PBE0-D3(BJ)/SMD//B3LYP-D4 with no outer waters gives the aqueous conversion of [NiCl2(OH)(H2O)3]⁻ (octahedral, triplet) to [NiCl2(OH)(H2O)]⁻ (tetrahedral, triplet) (balanced by liquid water) (remark: not checked against measurements) a standard free energy change ΔG° at 25 °C of -6.9 kJ mol⁻¹.